Simulation summary

* BiCuS₂SeSr (Cmcm, no. 63): WC (remark: doubtful) harmonic mean of the directional hole effective masses 2.229 m_0
* lithium silver lutetium sulfide Li₃AgLu₄S₈ (P-3m1, no. 164): optPBE-vdW harmonic mean of the directional hole effective masses 0.455 m_0